According to rev-vdW-DF2, WMoSe2Te2 (space group P3m1) (uniaxially strained by -0.8% along [1-100]) has a length of lattice vector a of 3.399 angstrom, a cell parameter along the c axis of 27.17 angstrom, a density of 8.426 g/cm3, a mean NN distance of 2.607 angstrom, a d_min(Mo–first shell) of 2.548 angstrom and a longest Mo bond length in the first coordination shell of 2.722 angstrom.

According to PBEsol, MnFe3 (space group P4/mmm) has a density of states N(E) averaged over approximately EF ± 0.2 eV of 1.019 states/eV per atom, a degree of spin polarisation around EF of 43.05 % and a largest atomic spin magnetic moment of 2.200 μ_B.

At the PBEsol level, In3GaAl2P6 (space group P3m1) shows a ΔEf of -0.33 eV atom⁻¹.

According to PBE, BaSrMn2O6 (space group P4/mmm) (keeping the BaSrTa2O6 lattice) has a theoretical Eg of 0.00 eV.